Simulation summary

| Compound | Space group | Functional | Remark | Mixing energy relative to Rh<sub>2</sub>CuAl<sub>3</sub> and Pt<sub>2</sub>CuAl<sub>3</sub> in the P4/mmm structure [meV per atom] |
|---|---|---|---|---|
| Pt3RhCu2Al6 | I4mm | PBEsol | doubtful: the cell and its end members may not have kept one structure | 5.913 |